Calculations on BAs [F-43m] (under [111] uniaxial tensile stress) with DFT-r2SCAN yield a bond distance r_B–As (bond with the largest elongation, ε_tensile = 0%) of 2.072 Å, a bond distance r_B–As (bond with the largest elongation, ε_tensile = 1%) of 2.089 Å, a bond distance r_B–As (bond with the largest elongation, ε_tensile = 2.5%) of 2.114 Å, a bond distance r_B–As (bond with the largest elongation, ε_tensile = 5%) of 2.161 Å, a bond distance r_B–As (bond with the largest elongation, ε_tensile = 7.5%) of 2.214 Å and a bond distance r_B–As (bond with the largest elongation, ε_tensile = 10%) of 2.274 Å.